r2SCAN gives Coᵢ diffusion in zirconium (P6₃/mmc, #194) (remark: not checked against measurements; a lower path may be missing) a solution energy at the highest saddle point, relative to bulk Co of 1.24 eV.